Simulation summary

crystal  functional  remark  result
individual Nb atom on a free-standing 1H-MoS₂ monolayer in which O occupies one S site of the upper S plane  HSE06+rVV10 on r2SCAN+rVV10 geometries  the same calculation in r2SCAN+rVV10 missed its lab check  transition-state energy for penetration relative to the free atom -1.28 eV; transition-state energy for passing through the sheet, relative to an adatom on the pristine sheet 1.41 eV
coherently strained Mo on Au(110)  r2SCAN+rVV10  -  coherency strain relative to fcc (110) with the same volume per atom (tensile positive) 3.5 %